Simulation summary

ZrWN2 (P-6m2), neutral N vacancy (next to 3 W and 2 Zr), 32-atom cell, from the pure elements; BLYP (remark: doubtful: it includes the strain energy of another functional's geometry); defect formation enthalpy ΔH_f 1.39 eV
monoclinic GeSi₂N₄ (Cc), neutral N vacancy (VN) (site 3 of 4), 28-atom simulation cell, with respect to the elemental phases; PET-OMat-S+D3(BJ) (machine-learned potential); defect formation enthalpy ΔH_f 4.84 eV
monoclinic Mg₂AlIn (P2/m), neutral interstitial Al (Alᵢ), 32-atom simulation cell, with respect to the elemental phases; PBE (remark: doubtful: it includes the strain energy of another functional's geometry); defect formation enthalpy ΔH_f 1.22 eV
rhombohedral InGaPAs (R3m), neutral H at an interstitial site (Hᵢ), 28-atom supercell, -0.75% in-plane biaxial strain, (0001)-oriented in the ordered crystal's frame, pure-element reservoirs; revPBE+D3(BJ) (remark: doubtful: it includes the strain energy of another functional's geometry); defect formation enthalpy ΔH_f 1.54 eV
monoclinic Pb₂ZrTiO₆ (PZT 50/50) (Pm), neutral O vacancy (VO) (next to 2 Zr), 30-atom simulation cell, with respect to the elemental phases; r2SCAN; defect formation enthalpy ΔH_f 5.63 eV
Ge₂SSe, neutral S vacancy (VS) in a sheet, 36-atom simulation cell, with respect to the elemental phases; PET-OMat-S (machine-learned potential) (remark: doubtful: it relaxed to a cell whose proportions differ from the given one's by over 8%); defect formation enthalpy ΔH_f 2.10 eV
trigonal CdZn₂O₃ (P3m1), neutral O vacancy (VO) (next to 4 Zn), 24-atom simulation cell, with respect to the elemental phases; PBE; defect formation enthalpy ΔH_f 3.76 eV
hexagonal ScAl₂As₃ (P-6m2), neutral Sc vacancy (VSc), 24-atom simulation cell, with respect to the elemental phases; PET-OMAD-S (machine-learned potential); defect formation enthalpy ΔH_f 3.88 eV
Ba3Al2Si2 (Immm), neutral Si vacancy, 35-atom cell, from the pure elements; PBE (remark: doubtful: it includes the strain energy of another functional's geometry); defect formation enthalpy ΔH_f 1.97 eV
monoclinic HfZr₄C₂N₃ (Cm), neutral interstitial Zr (Zrᵢ), 30-atom simulation cell, with respect to the elemental phases; PET-OMat-S (machine-learned potential); defect formation enthalpy ΔH_f 10.50 eV
orthorhombic Ru₄CoNiAl₆ (Cmmm), neutral Co-on-Al antisite defect (CoAl) (14-fold site), 36-atom simulation cell, with respect to the elemental phases; MACE-MPA-0 (machine-learned potential); defect formation enthalpy ΔH_f 2.21 eV
cubic MgZn₃O₄ (Pm-3m), neutral Zn-on-Mg antisite defect (ZnMg), 32-atom simulation cell, with respect to the elemental phases; PBE; defect formation enthalpy ΔH_f 2.93 eV
tetragonal TeSe₂ (P4₃2₁2), neutral Te-on-Se antisite defect (TeSe), Se-rich environment, 24 atoms per supercell; r2SCAN (remark: doubtful: it includes the strain energy of another functional's geometry); defect formation enthalpy ΔH_f -0.23 eV
tetragonal ScAlN₂ (P4/mmm), neutral N vacancy (VN) (next to 4 Al and 2 Sc), 64-atom simulation cell, with respect to the elemental phases; r2SCAN+rVV10; defect formation enthalpy ΔH_f 4.09 eV
rhombohedral InAlAs₂ (R3m), neutral As vacancy (VAs) (next to 1 Al and 3 In), 32-atom simulation cell, with respect to the elemental phases; SevenNet-l3i5 (machine-learned potential); defect formation enthalpy ΔH_f 1.88 eV
rhombohedral Si₅C₂Ge₃ (R3m), neutral H at an interstitial site (Hᵢ), 30-atom simulation cell, with respect to the elemental phases; PET-OMat-S (machine-learned potential); defect formation enthalpy ΔH_f 0.04 eV
triclinic In₄Ga₂P₃As₃ (P1), neutral As-on-Ga antisite defect (AsGa) (next to 1 As and 3 P), 24-atom simulation cell, with respect to the elemental phases; LDA (remark: doubtful: it includes the strain energy of another functional's geometry); defect formation enthalpy ΔH_f 1.67 eV
tetragonal HfTa₂C₃ (I4/mmm), neutral Hf-on-Ta antisite defect (HfTa), 30-atom simulation cell, with respect to the elemental phases; LAK (remark: doubtful: it includes the strain energy of another functional's geometry); defect formation enthalpy ΔH_f -0.93 eV
TaWCo6 (P4/mmm), neutral W-on-Co antisite (next to 8 Co and 4 W), under -3.6% of biaxial strain in the (001) plane, 32-atom cell, from the pure elements; PBEsol; defect formation enthalpy ΔH_f 2.11 eV
2H-tungsten diselenide, neutral W vacancy (VW), Se-rich environment, 24 atoms per supercell; r2SCAN+rVV10 (remark: doubtful: it includes the strain energy of another functional's geometry); defect formation enthalpy ΔH_f 3.18 eV
trigonal TiNb₂CN₂ (P-3m1), neutral Ti vacancy (VTi), 24-atom simulation cell, with respect to the elemental phases; PBE; defect formation enthalpy ΔH_f 2.75 eV
hexagonal SrIn₂P₂ (P6₃/mmc), neutral P vacancy (VP), 30-atom simulation cell, with respect to the elemental phases; PBE; defect formation enthalpy ΔH_f 2.22 eV
hexagonal Tl₃Br₂I (P-6m2), neutral Tl vacancy (VTl) (next to 3 Br and 3 I), 24-atom simulation cell, with respect to the elemental phases; SCAN (remark: doubtful: it includes the strain energy of another functional's geometry); defect formation enthalpy ΔH_f 1.81 eV
monoclinic HfTi₄N₅ (C2/m), neutral Ti vacancy (VTi) (site 1 of 2), 30-atom simulation cell, with respect to the elemental phases; PBE; defect formation enthalpy ΔH_f 2.62 eV
monoclinic GeSi₈C₃ (Cm), neutral Ge-on-C antisite defect (GeC) (site 1 of 3), 36-atom simulation cell, with respect to the elemental phases; SCAN (remark: doubtful: it includes the strain energy of another functional's geometry); defect formation enthalpy ΔH_f -0.10 eV
pyrochlore lanthanum dititanate, neutral La vacancy (VLa), 44-atom simulation cell, with respect to the elemental phases; r2SCAN; defect formation enthalpy ΔH_f 13.10 eV
tetragonal Hg₂TeSe (P-4m2), neutral Hg-on-Se antisite defect (HgSe), 32-atom simulation cell, with respect to the elemental phases; PBE; defect formation enthalpy ΔH_f 1.56 eV
orthorhombic LiAuO (Cmme), neutral Au vacancy (VAu), 24-atom simulation cell, with respect to the elemental phases; vdW-DF-cx (remark: doubtful: it includes the strain energy of another functional's geometry); defect formation enthalpy ΔH_f 0.71 eV
tetragonal GeSiO₄ (I-4), neutral Si vacancy (VSi), 30-atom simulation cell, with respect to the elemental phases; PBE; defect formation enthalpy ΔH_f 11.72 eV
fluorite-type platinum dialuminide (Fm-3m), neutral Al vacancy (VAl), Pt-rich environment, 24 atoms per supercell; PBEsol; defect formation enthalpy ΔH_f 1.31 eV
monoclinic Co₂Ni₃Si₁₀ (C2/m), neutral interstitial Si (Siᵢ), 45-atom simulation cell, with respect to the elemental phases; LDA (remark: doubtful: it includes the strain energy of another functional's geometry); defect formation enthalpy ΔH_f 3.22 eV
orthorhombic K₃AuGe₄ (Pmmn), neutral Ge vacancy (VGe) (site 2 of 2), 32-atom simulation cell, with respect to the elemental phases; PET-OMat-S (machine-learned potential); defect formation enthalpy ΔH_f 1.34 eV